Compound & Space group & Case & Theory & Hole mass (harmonic mean over directions) [m_e] & Energy relative to the unstrained cell [meV/atom] & Uniaxial stress, positive in tension [GPa] \\
\hline
InAlSb2 & P3m1 & +1% uniaxial strain along [11-20] & PBEsol & 0.079 & 0.646 & 0.652 \\